DFT results

compound  symmetry  system  functional  remark  result
the reaction NO* → N* + O* on Rh(211)  -  -  harmonic transition-state theory on RPBE//rev-vdW-DF2  -  log10 of the forward rate constant in s⁻¹ (200 °C) 1.6; log10 of the forward rate constant in s⁻¹ (300 °C) 3.4; log10 of the forward rate constant in s⁻¹ (400 °C) 4.7; log10 of the backward rate constant in s⁻¹ (300 °C, per site at unit coverages) -2.8
gas-phase reaction SiH<sub>2</sub>I<sub>2</sub> + CH<sub>3</sub>OH → SiHI<sub>2</sub>OCH<sub>3</sub> + H<sub>2</sub>  -  -  PBE0-D3(BJ)//ωB97X-D3(BJ)  the same calculation in ωB97M-V missed its lab check on activation energies  activation enthalpy at 298 K (from separated reactants, singlet path) 104.6 kJ/mol
β-Ga2O3  C2/m  Al on Ga's site next to interstitial O, charge -2, on the Ga site with 6 O at 1.94 to 2.08 Å, atom: Ga with 5 O at 1.85 to 2.06 Å, 2.1 Å from the defect  r2SCAN ΔSCF  such values missed their lab check, which had only other elements  core-level Ga 2p binding-energy shift (relative to the same site in the perfect crystal) -1.02 eV; core-level Ga 2p binding-energy shift (relative to the mean over Ga's sites in the perfect crystal) -0.98 eV; initial-state part of the Ga 2p shift (relative to the same site in the perfect crystal) -1.03 eV; final-state (screening) part of the Ga 2p shift (relative to the same site in the perfect crystal) 0.01 eV
entrance-channel complex of the gas-phase WCl<sub>5</sub> + SiH<sub>2</sub>I<sub>2</sub> → WCl<sub>4</sub>I + SiH<sub>2</sub>ClI exchange reaction  -  2S+1 = 2  ωB97X-D3(BJ)  -  entropy at 298 K and 1 bar relative to the separated reactants -165.2 J/(mol K); total Hirshfeld charge on the first reactant's atoms -0.21 e; net spin population on the first reactant's atoms 0.99
low-density a-InGaZnO<sub>4</sub> (ρ = 5.24 g/cm³)  -  H atom (neighbours In at 1.76 Å (which has 5 O); nearest O at 2.57 and 2.78 Å) at an O vacancy holding two H (charge 0; as two H on metals; the missing O was bonded to 2 Ga and 1 Zn; nearest metals Ga at 1.7 Å, Ga at 1.9 Å, Zn at 3.4 Å, In at 3.9 Å and Ga at 4.1 Å)  HSE06 on r2SCAN geometries  such values missed their lab check, which had only other elements; a learned potential made the glass  quadrupole coupling C_Q of ²H 0.058 MHz; field-gradient asymmetry η 0.07
amorphous In-Ga-Zn oxide (In:Ga:Zn = 4:2:3)  -  O atom (of a hydroxyl; neighbours In at 2.13 Å (which has 5 O), Zn at 2.16 Å (4 O), In at 2.22 Å (5 O); H at 0.976 Å; 0.98 Å from the defect) at interstitial H (charge +1; as a hydroxyl; nearest metals In at 2.6 Å, In at 2.7 Å, Zn at 2.9 Å, In at 3.2 Å and In at 3.3 Å)  DFT (r2SCAN)  such values missed their lab check; a learned potential made the glass  quadrupole coupling C_Q of ¹⁷O -5.93 MHz; field-gradient asymmetry η 0.40
ordered Hf<sub>0.5</sub>Zr<sub>0.5</sub>O<sub>2</sub>  Cmmm  titanium substitutional on zirconium  hybrid DFT (HSE06)  a charge may not be stable; the carriers may be the host's own; a further charge may be stable; this method missed its lab check  lowest stable charge -2 e
CoH(PF<sub>3</sub>)<sub>4</sub>(ads) on CoAl(110) with Al/Co termination  -  -  optB88-vdW//rev-vdW-DF2  the same calculation in rev-vdW-DF2 missed its lab check on binding energies  harmonic free energy of adsorption at 10 Pa (200 °C) 0.65 eV; harmonic free energy of adsorption at 10 Pa (300 °C) 0.92 eV; harmonic free energy of adsorption at 10 Pa (400 °C) 1.19 eV
Cu(100) with one Cu atom 5.4 Å below the surface replaced by B  -  -  BEEF-vdW on rescaled rev-vdW-DF2 geometries  the same calculation in rev-vdW-DF2 missed its lab check on pure metals  substitution energy (B taken from gaseous BH3 minus 3/2 H2, Cu returned to solid Cu) 1.04 eV
gas-phase ion-pair formation e⁻ + NMe2Pr → CH2NMe2⁺ + C2H5⁻ + e⁻  -  parent molecule: N,N-dimethylpropylamine  PBE0-D3(BJ)//ωB97X-D3(BJ)  not checked against measurements  thermochemical threshold energy at 0 K 9.21 eV
the gas-phase dissociative electron attachment e⁻ + AlH2(OtBu) → AlH2⁻ + OtBu  -  -  PBE0-D3(BJ)//ωB97X-D3(BJ)  not checked against measurements  thermochemical threshold energy at 0 K 3.74 eV
cubic BAs  -  arsenic vacancy, lowest-energy configuration for each charge state  DD-r2SCAN  the same atoms are lower as another defect; not checked against measurements  relaxation volume (charge 0) -1.9 Å³; slope of the formation energy with tensile biaxial strain in the (001) plane (charge 0, minimum over orientations) 8 meV/%; slope of the formation energy with tensile biaxial strain in the (001) plane (charge 0, maximum over orientations) 35 meV/%; slope of the formation energy with tensile strain under uniaxial stress along [110] (charge 0, minimum over orientations) -30 meV/%; slope of the formation energy with tensile strain under uniaxial stress along [110] (charge 0, maximum over orientations) 38 meV/%
H-terminated Si<sub>0.5</sub>Ge<sub>0.5</sub>(100)-(2×1) (one H per dimer atom)  -  reaction Si-H* + Hf(NMe2)4 → Si-Hf(NMe2)3* + HNMe2 (Hf(NMe2)4 = tetrakis(dimethylamido)hafnium), 1.22 nm² surface unit cell  r2SCAN+rVV10  this method missed its lab check on barriers; a lower path may exist; one random arrangement of the alloy  activation barrier (from the adsorbed state) 0.54 eV; transition-state energy (relative to the separated reactants) -0.15 eV
amorphous Al<sub>2</sub>O<sub>3</sub> surface with an OH density of 7.2 nm⁻²  -  reaction Mo(CO)6 → Mo(CO)5* + CO at a full inhibitor layer of hexafluoroacetylacetone (enol) (bound by Hhfac + OH* → C5HO2F6* + H2O; 2.7 per nm²), less one molecule per cell,, 1.11 nm² surface unit cell  r2SCAN+rVV10  an unconfirmed saddle; one patch of a glass that a learned potential made; the slab has a lower form  Bader charge of the reacting O atom at the transition state -1.43 e; Bader charge of the reacting Mo atom at the transition state 1.46 e; Bader charge of the reacting C atom at the transition state 1.14 e
amorphous MoO3 with 4.1 OH per nm² (a model of molybdenum's native oxide)  -  reaction OH* + AcOH → OAc* + H2O (AcOH = acetic acid), 1.46 nm² cell, gas at 10 Pa  transition-state theory on HSE06-D3(BJ)//r2SCAN+rVV10  r2SCAN+rVV10 missed its lab check on sticking probabilities; a lower path may exist; one patch of a glass that a learned potential made  log10 of the net rate per site in s⁻¹, ignoring competing reactions (150 °C) 2.2; log10 of the net rate per site in s⁻¹, ignoring competing reactions (250 °C) 1.7; log10 of the net rate per site in s⁻¹, ignoring competing reactions (350 °C) 1.3; log10 of the net rate per site in s⁻¹, ignoring competing reactions (450 °C) 1.0
2H-MoSe<sub>2</sub>  -  arsenic substitutional on molybdenum  r2SCAN+rVV10 with HSE06 band edges  not converged with the cell's size; a charge may not be stable; this method missed its lab check  transition level above valence band (+1/0) 0.09 eV; transition level below conduction band (+1/0) 1.31 eV